formula  system  functional  remark  core-level O 1s binding energy (from the vacuum level of the adsorbate-free surface, calibrated to one measured line) [eV]  core-level O 1s binding-energy shift (relative to the substrate's own line) [eV]
α-quartz SiO2(0001) with a geminal silanol density of 9.7 nm⁻²  surface O atom (bonded to Si; accepting an H bond from N, accepting an H bond from O; 0.1 Å above the adsorbate-free surface's top heavy atom) beside intact adsorbed HNMe2, coverage 0.70 × 10¹⁴ cm⁻²  HSE06 ΔSCF on r2SCAN+rVV10 geometries  its lab check passed, but had no case like this  536.14  -1.85